DFT results

3C-SiC in F-43m, Be on C's site, neutral, 2 unpaired electrons; r2SCAN + T-matrix (remark: not checked against measurements; leaves out scattering by the defect's spin or reorientation); lowest resonant phonon-scattering frequency (sharp or broad, from the scattering phase shifts): 4.9 THz
carbon (C) in Fd-3m, no. 227, substitutional Mg impurity, charge state -2; r2SCAN + T-matrix (remark: not checked against measurements); lowest resonant phonon-scattering frequency (sharp or broad, from the scattering phase shifts): 9.5 THz
beta-Ga2O3 in C2/m, C on Ga's site, tetrahedral Ga site, charge +1, C relaxed off the site; PBEsol (partly with r2SCAN force constants) + T-matrix (remark: not checked against measurements; the defect's scattering is probably a little low; a charged defect's resonance can depend on the cell's size); lowest resonant phonon-scattering frequency (sharp or broad, from the scattering phase shifts): 3.4 THz